Simulation summary

Compound, Case, Functional, Remark, Result
a shorted capacitor of polar (Pca21) HfO2 (001) between Pd(111) electrodes, "8 cation planes thick, fcc Pd strained to fit the film, abrupt single-domain model, polarization counted from cubic fluorite", TASK on r2SCAN+rVV10 geometries, the same calculation in r2SCAN+rVV10 missed its lab check; the electrode is strained by up to 5.3%; an electrode reconstructed; includes any change in the interface's bonding, change in the electron barrier on polarization switching (pointing away from the electrode minus toward it) -0.78 eV
a shorted capacitor of polar (Pca21) Hf0.5Zr0.5O2 (111) between Ru(0001) electrodes, "6 cation planes thick, ordered alloy, hcp Ru strained to fit the film, abrupt single-domain model, polarization counted from cubic fluorite, with Zr in place of all the outermost cations at its top interface, at the top electrode", LDA on r2SCAN+rVV10 geometries, the same calculation in r2SCAN+rVV10 missed its lab check; includes any change in the interface's bonding, change in the electron barrier on polarization switching (pointing away from the electrode minus toward it) -0.24 eV
ferroelectric Pca2_1 ZrO2(111) film sandwiched between Re(0001) electrodes under short-circuit conditions, "6 cation layers, hexagonal close-packed Re strained into lattice match with the film, sharp-interface monodomain model, P relative to Fm-3m fluorite", r2SCAN+rVV10, this method missed its lab check; includes any change in the interface's bonding, change in the electron barrier on polarization switching (pointing away from the electrode minus toward it) 0.22 eV; effective screening length 0.033 Å
short-circuited TaN(111)/Pca2_1-Hf0.5Zr0.5O2(001)/TaN(111) heterostructure with each electrode terminated by its Ta plane, "8 cation planes thick, ordered alloy, rock-salt TaN strained to fit the film, abrupt single-domain model, polarization counted from cubic fluorite, with 1/2 O removed and 1/2 F added for each outermost cation at its top interface, at the top electrode", PBEsol on r2SCAN+rVV10 geometries, the same calculation in r2SCAN+rVV10 missed its lab check; an electrode reconstructed; includes any change in the interface's bonding, change in the electron barrier on polarization switching (pointing away from the electrode minus toward it) -0.33 eV
wurtzite-type Ga0.67Sc0.33N(0001) capacitor with Al-terminated RhAl(001) electrodes at zero bias, "RhAl of CsCl structure type constrained to the film's in-plane cell, ordered alloy 8 cationic layers thick with minority cations along zigzag chains, one domain, sharp interfaces", PBEsol on r2SCAN+rVV10 geometries, the same calculation in r2SCAN+rVV10 missed its lab check; includes any change in the interface's bonding, change in the electron barrier on polarization switching (pointing away from the electrode minus toward it) -1.12 eV
a shorted capacitor of polar (Pca21) Hf0.5Zr0.5O2 (001) between Ti-ended TiN(111) electrodes, "8 cation planes thick, ordered alloy, rock-salt TiN strained to fit the film, abrupt single-domain model, polarization counted from cubic fluorite, with 1/2 O removed and 1/2 N added for each outermost cation at its top interface, at the top electrode", RPBE on r2SCAN+rVV10 geometries, the same calculation in r2SCAN+rVV10 missed its lab check; includes any change in the interface's bonding, change in the electron barrier on polarization switching (pointing away from the electrode minus toward it) 0.55 eV
TiN(001)/P4mm-PbZr0.5Ti0.5O3(001)/TiN(001) capacitor under short-circuit boundary conditions, "17 cation planes thick, ending in (Zr,Ti)O2, ordered alloy, rock-salt TiN strained to fit the film, abrupt single-domain model", PBEsol on r2SCAN+rVV10 geometries, "the same calculation in r2SCAN+rVV10 missed its lab check; the electrode is strained by up to 5.5%; carriers spilled into the film in r2SCAN+rVV10, so barriers and fields reflect a pinned band edge, not the interface; includes any change in the interface's bonding", change in the electron barrier on polarization switching (pointing away from the electrode minus toward it) 0.52 eV
a shorted capacitor of wurtzite GaN (0001) between SrO-ended SrVO3(001) electrodes, "8 cation planes thick, cubic perovskite SrVO3 strained to fit the film, abrupt single-domain model", PBEsol on r2SCAN+rVV10 geometries, "the same calculation in r2SCAN+rVV10 missed its lab check; an electrode reconstructed; sensitive to spin; carriers spilled into the film in r2SCAN+rVV10, so barriers and fields reflect a pinned band edge, not the interface; includes any change in the interface's bonding", change in the electron barrier on polarization switching (pointing away from the electrode minus toward it) 2.76 eV
ferroelectric Pca2_1 HfO2(001) film sandwiched between W(110) electrodes under short-circuit conditions, "8 cation planes thick, bcc W strained to fit the film, abrupt single-domain model, polarization counted from cubic fluorite, with 1/2 N added for each outermost cation at its top interface, at the bottom electrode", LDA on r2SCAN+rVV10 geometries, the same calculation in r2SCAN+rVV10 missed its lab check; includes any change in the interface's bonding, change in the electron barrier on polarization switching (pointing away from the electrode minus toward it) -0.52 eV
a shorted capacitor of polar (Pca21) Hf0.5Zr0.5O2 (001) between Si-ended CoSi2(001) electrodes, "8 cation planes thick, ordered alloy, fluorite-type CoSi2 strained to fit the film, abrupt single-domain model, polarization counted from cubic fluorite, with 1/2 O added and 1/2 H added for each outermost cation at its top interface, at the bottom electrode", PBEsol on r2SCAN+rVV10 geometries, the same calculation in r2SCAN+rVV10 missed its lab check; the electrode is strained by up to 5.1%; an electrode reconstructed; electrons in the film probably pin an interface's barrier; includes any change in the interface's bonding, change in the electron barrier on polarization switching (pointing away from the electrode minus toward it) -0.21 eV
wurtzite-type Al0.86B0.14N(0001) capacitor with Nb-terminated NbN(111) electrodes at zero bias, "monodomain ordered-alloy slab of 8 cation planes, minority cations forming zigzag chains, NaCl-structure NbN strained to be commensurate with the slab", r2SCAN+rVV10, this method missed its lab check; an electrode reconstructed; an interface reacted; includes any change in the interface's bonding, change in the electron barrier on polarization switching (pointing away from the electrode minus toward it) -0.44 eV; effective screening length -0.014 Å
wurtzite-type Ga0.67Sc0.33N(0001) capacitor with Ni-terminated NiAl(001) electrodes at zero bias, "NiAl of CsCl structure type constrained to the film's in-plane cell, ordered alloy 8 cationic layers thick with minority cations along zigzag chains, one domain, sharp interfaces", PBEsol on r2SCAN+rVV10 geometries, the same calculation in r2SCAN+rVV10 missed its lab check; includes any change in the interface's bonding, change in the electron barrier on polarization switching (pointing away from the electrode minus toward it) 0.38 eV
a shorted capacitor of polar (Pca21) ZrO2 (001) between Ti-ended TiN(111) electrodes, "8 cation planes thick, rock-salt TiN strained to fit the film, abrupt single-domain model, polarization counted from cubic fluorite, with 1/2 O removed and 1/2 N added for each outermost cation at its top interface, at the bottom electrode", PBEsol on r2SCAN+rVV10 geometries, "the same calculation in r2SCAN+rVV10 missed its lab check; a band edge is near the Fermi level in r2SCAN+rVV10, so carriers may spill into the film; electrons in the film probably pin an interface's barrier; includes any change in the interface's bonding", change in the electron barrier on polarization switching (pointing away from the electrode minus toward it) 0.49 eV
a shorted capacitor of polar (Pca21) ZrO2 (001) between Mo(110) electrodes, "8 cation planes thick, bcc Mo strained to fit the film, abrupt single-domain model, polarization counted from cubic fluorite, with 1/2 O removed for each outermost cation at its top interface, at the bottom electrode", PBEsol with a finer k-mesh on r2SCAN+rVV10 geometries, the same calculation in r2SCAN+rVV10 missed its lab check; includes any change in the interface's bonding, change in the electron barrier on polarization switching (pointing away from the electrode minus toward it) -0.03 eV
ferroelectric Pca2_1 HfO2(001) film sandwiched between Au(111) electrodes under short-circuit conditions, "t_FE = 8 cation layers, Au (fcc) strained to the FE, abrupt interfaces, single domain, P referenced to Fm-3m fluorite", LDA on r2SCAN+rVV10 geometries, the same calculation in r2SCAN+rVV10 missed its lab check; an electrode reconstructed; includes any change in the interface's bonding, change in the electron barrier on polarization switching (pointing away from the electrode minus toward it) -0.10 eV
wurtzite-type Al0.67Sc0.33N(0001) capacitor with Ti-terminated TiN(111) electrodes at zero bias, "8 cation planes thick, ordered alloy with zigzag chains of the rarer cation, rock-salt TiN strained to fit the film, abrupt single-domain model, with Nb in place of the metal of the electrode's first plane at its top interface, at the top electrode", r2SCAN+rVV10, this method missed its lab check; the electrode is strained by up to 5.6%; includes any change in the interface's bonding, change in the electron barrier on polarization switching (pointing away from the electrode minus toward it) -0.90 eV; effective screening length -0.035 Å
a shorted capacitor of tetragonal (P4mm) PbZr0.5Ti0.5O3 (001) between Cr(001) electrodes, "17 cation planes thick, ending in (Zr,Ti)O2, ordered alloy, bcc Cr strained to fit the film, abrupt single-domain model", PBEsol on r2SCAN+rVV10 geometries, "the same calculation in r2SCAN+rVV10 missed its lab check; carriers spilled into the film in r2SCAN+rVV10, so barriers and fields reflect a pinned band edge, not the interface; includes any change in the interface's bonding", change in the electron barrier on polarization switching (pointing away from the electrode minus toward it) 0.57 eV
a shorted capacitor of tetragonal (P4mm) PbTiO3 (001) between Au(001) electrodes, "17 cation planes thick, ending in PbO, fcc Au strained to fit the film, abrupt single-domain model", PBEsol on r2SCAN+rVV10 geometries, the same calculation in r2SCAN+rVV10 missed its lab check; the electrode is strained by up to 5.7%; includes any change in the interface's bonding, change in the electron barrier on polarization switching (pointing away from the electrode minus toward it) 1.00 eV
Mo(110)/wz-Al0.67Sc0.33N(0001)/Mo(110) heterostructure under short-circuit conditions, "8 cation planes thick, ordered alloy with zigzag chains of the rarer cation, bcc Mo strained to fit the film, single domain, with Mg in place of all the outermost cations at its top interface, at the top electrode", PBEsol with a finer k-mesh on r2SCAN+rVV10 geometries, the same calculation in r2SCAN+rVV10 missed its lab check; an interface reacted; includes any change in the interface's bonding, change in the electron barrier on polarization switching (pointing away from the electrode minus toward it) 0.54 eV
a shorted capacitor of polar (Pca21) ZrO2 (001) on Ti-ended TiN(111) and under Mo(110), "8 cation planes thick, rock-salt TiN and bcc Mo strained to fit the film, abrupt single-domain model, polarization counted from cubic fluorite, at the top electrode", r2SCAN+rVV10, "this method missed its lab check; a band edge is near the Fermi level in r2SCAN+rVV10, so carriers may spill into the film; electrons in the film probably pin an interface's barrier; includes any change in the interface's bonding", change in the electron barrier on polarization switching (pointing away from the electrode minus toward it) -0.17 eV
Pt(111)/wz-Al0.67Sc0.33N(0001)/Pt(111) heterostructure under short-circuit conditions, "8 cation planes thick, ordered alloy with zigzag chains of the rarer cation, fcc Pt strained to fit the film, abrupt single-domain model, with Sc in place of all the outermost cations at its top interface, at the bottom electrode", RPBE on r2SCAN+rVV10 geometries, the same calculation in r2SCAN+rVV10 missed its lab check; includes any change in the interface's bonding, change in the electron barrier on polarization switching (pointing away from the electrode minus toward it) -0.13 eV
tetragonal P4mm PbZr0.5Ti0.5O3(001) ferroelectric capacitor with Pd(001) electrodes under short-circuit boundary conditions, "16 cation planes thick, ending in (Zr,Ti)O2 below and PbO above, ordered alloy, fcc Pd strained to fit the film, single domain, at the bottom electrode", PBEsol with a finer k-mesh on r2SCAN+rVV10 geometries, the same calculation in r2SCAN+rVV10 missed its lab check; sensitive to the k-mesh; sensitive to spin; an interface reacted; includes any change in the interface's bonding, change in the electron barrier on polarization switching (pointing away from the electrode minus toward it) 1.18 eV
(001)-oriented polar orthorhombic Hf0.5Zr0.5O2 film (space group Pca2_1) between two short-circuited RhAl(110) electrodes, "idealized single-domain stack with sharp interfaces, ordered alloy film of 8 cation planes, its in-plane lattice imposed on RhAl (CsCl prototype), polarization taken as the change from cubic fluorite", r2SCAN+rVV10, this method missed its lab check; includes any change in the interface's bonding, change in the electron barrier on polarization switching (pointing away from the electrode minus toward it) -0.70 eV; effective screening length -0.050 Å
a shorted capacitor of polar (Pca21) HfO2 (001) between Mo(110) electrodes, "8 cation planes thick, bcc Mo strained to fit the film, abrupt single-domain model, polarization counted from cubic fluorite", LDA on r2SCAN+rVV10 geometries, the same calculation in r2SCAN+rVV10 missed its lab check; includes any change in the interface's bonding, change in the electron barrier on polarization switching (pointing away from the electrode minus toward it) -0.42 eV